At the DFT (PBE) level, a two-dimensional crystal of GeS (+1% biaxial strain in its plane) shows a conduction band minimum below the vacuum level of 3.32 eV.